- GaMn₆Sn₅Zr (No. 187): r²SCAN bulk modulus 76 GPa